DFT results

Calculations on a neutral Sn vacancy in MnFe2Sn (R-3m) (32-atom cell, from the pure elements) with DFT (r2SCAN) (remark: doubtful: it includes the strain energy of another functional's geometry) yield a defect formation enthalpy ΔH_f of -1.51 eV.
Calculations on LiBaSr3B3N6 (R-3m) with PET-OMAD-S (machine-learned potential) yield an incompressibility of 74 GPa.
With optB88-vdW, we obtain for Ti3NiGe2Si2 (Pm) an average DOS within approximately ±0.4 eV of the Fermi level of 0.614 states/eV per atom.
Calculations on a neutral I monovacancy (V_{I}) (2-fold site) in a sheet of YI3 (supercell of 32 atoms) with DFT (PBEsol) yield an ionization potential of 4.06 eV.
Calculations on the (100) surface of Co5NiAl6 (P2/m) (18.0 Å thick) with PET-OMAD-S (machine-learned potential) yield a surface energy of 2.17 J m-2.
With hybrid DFT (HSE06), we obtain for Cs2AlH4F (P4/mmm) a density of 3.236 g cm⁻³, an average nearest-neighbor distance of 2.091 Å, a cell parameter a of 6.408 Å, a unit-cell parameter c of 3.947 Å, a mean F NN distance of 1.973 Å and a mean H NN distance of 1.730 Å.
With DFT (PBEsol), we obtain for the (110) surface of Ta3Ru (Fm-3m) (6.8 Å thick) a work function of 4.66 eV.
Calculations on Au-site Ni (Ni_{Au}) in NaAuO2 (Cmcm) (1 of 8 replaced) with DFT (r2SCAN) yield a total spin moment per cell of 1 μ_B and a maximum site-projected spin moment of 0.678 μ_B.